According to HSE06+BSE, MgSO4 (Pmn21) has a binding energy of the lowest direct exciton of 1.196 eV and a refractive index at 589 nm with excitons of 1.673. In experiments on MgSO4 (phase not stated), the refractive index is 1.58 (powder, filler pigment).

According to vdW-DF-cx, orthorhombic Ca2VO3 (Immm, orthorhombic) (uniaxially strained by -1.6% along [010]) has a largest spin moment on one atom of 2.471 μB.

According to HSE06, cubic V3Ga (vanadium-gallium) (Pm-3n, cubic) (lattice parameters set to Nb3Ga values) has a density of states within about 0.2 eV of the Fermi level of 0.289 states/eV per atom, a spin polarisation near the Fermi level of -24.32 % and a largest spin moment on one atom of 1.263 μB.

According to r2SCAN, orthorhombic Cd2Hg3S3Se2 (Imm2, orthorhombic) (biaxial ε_∥ = -1.2%, (001) plane) has a longest distance from Hg to its first shell of neighbours of 2.659 Å and a strain normal to the (001) plane of 1.813 %.